First-principles data

## amorphous SiO<sub>2</sub> with 4.1 OH groups/nm², Si atom (in C2H7NSi; bonded to H and N, and to 2 O of the surface) of the adsorbed product of the step O-H* + O-SiH(NMe2)2* → (O)2SiH(NMe2)* + HNMe2 (earlier: SiH(NMe2)3 binds at O-H and loses NMe2 as HNMe2), coverage 0.69 per nm²
PBEsol ΔSCF on r2SCAN+rVV10 geometries results
remark: its lab check passed, but had no case like this; one small patch, and a learned potential made the glass; the surface is metastable, as it has a lower form; the product may have lower forms
Si 2p3/2 core-level binding energy (CLBE, from the surface's pre-adsorption vacuum level, aligned to one measured peak): 107.61 eV
Si 2p3/2 binding energy shift relative to the substrate peak: -0.97 eV

## dimerized Si(100) (2×1) with a monolayer of H, one on each dimer atom, surface Si atom (bonded to H and 2 Si, and to C of the adsorbate; 0.1 Å above the adsorbate-free surface's top heavy atom; one of 2 alike) beside reacted C2H2 (inserted into a surface Si-Si bond), coverage 0.85 per nm²
PBEsol ΔSCF on r2SCAN+rVV10 geometries results
remark: other products may be lower
Si 2p3/2 core-level binding energy (CLBE, from the surface's pre-adsorption vacuum level, aligned to one measured peak): 104.36 eV
Si 2p3/2 binding energy shift relative to the substrate peak: 0.37 eV